Computed values

According to GGA-PBEsol, the (11-20) surface of Mg2Pb3S4Se (R-3m) (4.0 Å film) has a surface formation energy of 0.3 J/m2.

At the r²SCAN level, KNaCdSnS4(100) (I-4) (10.5 Å film) shows a theoretical min. direct gap of 2.394 eV.